Calculated properties

| Compound | Symmetry | Case | Functional | Remark | E_surf [J/m²] |
|---|---|---|---|---|---|
| magnesium platinum boride (Mg3Pt5B) | P63/mcm, No. 193 | (10-12) face | r2SCAN meta-GGA | perhaps lowered by a distortion | 1.1 |
| (112)-oriented Ag2CuSbS4 surface | I-42m, No. 121 | - | r2SCAN meta-GGA | - | 0.3 |